DFT results

Q: What does r2SCAN meta-GGA give for Ruddlesden-Popper Al$_2$La$_2$SrO$_7$?
A: The rate of change of the band gap with pressure is -5.0 meV/GPa, the calculated band-gap deformation potential dE_g/d ln V is 0.87 eV, the calculated a$_V$ (lowest direct gap) is 1.90 eV and the bulk modulus under hydrostatic loading is 176 GPa.
When Al2La2SrO7 (I4/mmm) is measured, the bulk modulus is 137 GPa.

Q: What does r2SCAN meta-GGA give for PtCuLa$_4$Ba$_2$O$_{10}$ [Cmmm, #65]?
A: The rate of change of the band gap with pressure is 2.8 meV/GPa, the calculated band-gap deformation potential dE_g/d ln V is -0.35 eV, the calculated a$_V$ (lowest direct gap) is -2.79 eV, the volume scaling exponent of the magnetic moment is 0.10 and the bulk modulus under hydrostatic loading is 124 GPa.